With HSE06 hybrid DFT, we obtain for Sr2Ba3Ge2N6 [C2/c, #15] a ΔE_f of -0.59 eV/atom.
With r2SCAN meta-GGA, we obtain for MoZnN2 [P63mc, #186] (NM calculation) a ΔE_f of -0.42 eV/atom.
With r2SCAN meta-GGA, we obtain for AlZnON [R3m, #160] a ΔE_f of -1.68 eV/atom.
Calculations on Ru2LaSi2 [I4/mmm, #139] with r2SCAN meta-GGA yield a ΔE_f of -0.94 eV/atom.
With HSE06 hybrid DFT, we obtain for VNa5S4 [Pbca, #61] a ΔE_f of -1.24 eV/atom.
Calculations on LaOSe [I41/acd, #142] with r2SCAN meta-GGA yield a ΔE_f of -2.84 eV/atom.
With r2SCAN meta-GGA, we obtain for GaO [Aea2, #41] a ΔE_f of -1.76 eV/atom.
Calculations on Na2LuS2 [P-3m1] with vdW-DF-cx yield a ΔE_f of -1.48 eV/atom.
With r2SCAN meta-GGA, we obtain for Hf2CN [I41/amd, #141] a ΔE_f of -1.59 eV/atom.
With HSE06+D3, we obtain for SiAsH [R3m, #160] a ΔE_f of 0.01 eV/atom.
Calculations on AuPt2O6 [Pnnm, #58] with r2SCAN meta-GGA yield a ΔE_f of -0.34 eV/atom.
With r2SCAN+rVV10, we obtain for Zn4Sb3Te [I-42m] a ΔE_f of -0.02 eV/atom.
With r2SCAN+rVV10, we obtain for In2Zn4As3I5 [Pmm2, #25] a ΔE_f of -0.48 eV/atom.
With r2SCAN+U, we obtain for TiYO3 [Pca21, #29] a ΔE_f of -3.54 eV/atom.
With rev-vdW-DF2, we obtain for LuTe3 [Cmcm] a ΔE_f of -0.82 eV/atom.
Calculations on SrClF3 [P-6m2] with PBE0 yield a ΔE_f of -2.52 eV/atom.